Compound	Space group	Case	Theory	Heat-capacity-weighted relative anharmonic linewidth (% of phonon frequency)
Cu2(OH)3Cl	P21/m	at 300 K	r²SCAN+rVV10	2.1
LiInSiO4	Pnma	at 300 K	r²SCAN	3.3